GaN:Zn,Zr (16.7 and 16.7 cat%, respectively), layered hexagonal structure with the layers fixed flat, 0% biaxial strain relative to the wurtzite phase's (0001) plane, one Ga32Zn8Zr8N48 SQS cell by r2SCAN+rVV10 (remark: not checked against measurements) -> a lattice parameter 3.267 Å, lattice constant c 5.008 Å
C out-diffusion at the Al-terminated γ-TiAl(110) surface, indices of the four-atom cell, 1.5 C atoms/nm², from its most stable site 2.15 to 5 Å deep to that up to 2.15 Å deep by r2SCAN+rVV10 on rescaled rev-vdW-DF2 geometries (remark: not checked against measurements; the slab may have a lower magnetic state; a whole plane shifted sideways, so it may depend on the slab's size) -> overall energy barrier without zero-point correction 2.49 eV
monoclinic ZrO2 [P21/c], Pd on Zr's site, net spin 1 μB at charge -1 and 0 μB at charge -2, in a metastable form at charge -1 by r2SCAN (remark: such energies were too low in their lab check) -> vertical optical emission energy, conduction band to defect, charge -1 before capture 1.33 eV, vertical excitation energy from the defect level to the CBM, initial charge state -2 3.62 eV
ordered In0.25Al0.75P [No. 215], Zn(In), ordered alloy by r2SCAN with HSE06 band edges (remark: this method missed its lab check) -> highest stable charge state 0.00 e, lower limit of the stable charge states -1 e